Computed values

[DFT-r2SCAN] CoRhGe2 (Pmn21): theoretical density = 9.00 g cm⁻³, signed distance to the hull of all other phases (positive above) = 38 meV/atom, cohesive energy (E_coh) = 4.78 eV/atom, total density of states (TDOS) at EF = 0.29 per eV per atom
[r2SCAN+rVV10] LaInAs (P4/nmm): net spin moment = 0.00 μB per atom
[DFT-r2SCAN] Ag15CuTa15NbO48(112) (P1): surface formation energy = 1.19 J/m^2
[DFT-HSE06] UVO3(AsO4)(SeO4) (P-1): computed energy band gap = 3.43 eV
[DFT-r2SCAN] Sc2BrF5 (P4/mmm): K0 = 81 GPa
[DFT-r2SCAN] V8O15 (C2/m): shear modulus = 63 GPa, tensile modulus = 161 GPa
[DFT-r2SCAN] Ti4O3N (Pm-3m): volume = 9.7 Å3/atom
[r2SCAN+rVV10] CuReCl4 (P63mc): net spin moment = 0.00 μB per atom
[DFT-r2SCAN] Pd2GaSn3 (Pcca), (111) surface: surface formation energy = 0.71 J/m^2
[DFT-r2SCAN] CuAu4(01-18) (R-3m): surface formation energy = 0.97 J/m^2; vs experiment: Cu0.2Au0.8 (alloy): mean surface energy = 1.14 J/m² (1123 K)
[r2SCANh] LiZn5V5O17(SO4) (P1), no spin: enthalpy of formation = -2.16 eV/atom
[DFT-r2SCAN] Mg2ScO2(BO3) (P2/m): theoretical density = 3.39 g cm⁻³, signed distance to the hull of all other phases (positive above) = 18 meV/atom, cohesive energy (E_coh) = 6.24 eV/atom